Calculated properties

MnFePt$_{2}$ (P4/mmm) / DFT (r2SCAN) / magnetisation μ0M in r2SCAN: 0.00 T